First-principles data

The Cu-Lu pair (Cu_i–Lu_Hf) in monoclinic hafnium oxide (charge +1, spin 1/2, about C1 symmetry, nucleus: Hf with 7 O at 2.05 to 2.24 Å and 1 Cu at 2.55 Å, 2.55 Å from the atom with the most spin) was studied in r2SCAN on HSE06 geometries, where its net spin on the atom (in its Voronoi cell) equals -0.006 electrons.